Calculated properties

- Mg5PdAl (P4/mmm): GGA-PBEsol bulk modulus B 54 GPa
- ordered Ta₀.₅Nb₀.₅Mo₄ (#65), -1% biaxial strain parallel to (001): r²SCAN (remark: without LO-TO splitting) top zone-centre optical mode 276 cm-1
- intermetallic Cu₂Co₂PtNi (#123), +1% biaxial strain parallel to (001): SevenNet-l3i5 (machine-learned potential) average volume per atom 12.2 A^3/atom
- TiNbN (titanium niobium nitride) (#129): HSEsol average volume per atom 12.3 A^3/atom
- AgCs₂GaF₆ (silver cesium gallium fluoride) (#164): r²SCAN (remark: without LO-TO splitting) top zone-centre optical mode 497 cm-1
- intermetallic TiTaCu (#129): optPBE-vdW formation energy from the elements -0.08 eV/atom
- ordered GeS₀.₅Te₀.₅ (#8): DFT-LDA calculated smallest direct gap 0.469 eV
- Ge₄SiSn₇ (#156): DFT-LDA average volume per atom 29.0 A^3/atom